First-principles data

HSE06 at r2SCAN's lattice gives the Ca-Al pair (Ca_Y–Al_Y) in cubic yttrium sesquioxide (charge -1, C1 symmetry) an average distance between the defect Al atom and 4 neighboring O atoms of 1.861 Å.